Formula; Space group; Theory; Result
intermetallic BaIn2Bi; Cmcm, #63; r²SCAN+rVV10, harmonic; "lowest zone-center optical phonon frequency from r2SCAN (imaginary modes shown as negative) -8 cm-1; r2SCAN wavenumber of the highest optical mode at Γ excluding the non-analytical term 144 cm-1; DFT (r2SCAN) frequency of the lowest-lying period-doubling lattice mode (imaginary taken as negative) -13 cm-1; r²SCAN minimum phonon frequency (negative if imaginary, otherwise set to 0) -13 cm-1; phonon cutoff frequency from r2SCAN 145 cm-1"
Li2NiMnTi2O8; C2/m, #12; r²SCAN+U; mass loss as O2 in the first decomposition step 3.2 %